DFT results

perovskite BaTiO3 with 6 Sr for Ba and 6 Hf for Ti in 8 formula units, one quasi-random cell, stress-free, space group Cc, pseudocubic axes a ≤ b ≤ c | PBEsol on r²SCAN+rVV10 geometries (remark: not checked against measurements) | ⟨Z*_aa⟩ of Ba: 2.70 e | site-averaged b-axis Born effective charge of barium: 2.70 e | mean Z*_cc(Ba): 2.72 e | ⟨Z*_aa⟩ of Sr: 2.58 e | site-averaged b-axis Born effective charge of strontium: 2.58 e | mean Z*_cc(Sr): 2.53 e
RP Ba4Ti3O10, (001) film at 0% biaxial strain, space group Fmm2, the ideal Ruddlesden-Popper cell's axes a ≤ b | PBEsol on r²SCAN+rVV10 geometries (remark: not checked against measurements) | ⟨Z*_aa⟩ of Ba: 2.75 e | site-averaged b-axis Born effective charge of barium: 2.75 e | mean Z*_cc(Ba): 2.83 e | ⟨Z*_aa⟩ of Ti: 6.18 e | site-averaged b-axis Born effective charge of titanium: 6.18 e | mean Z*_cc(Ti): 5.89 e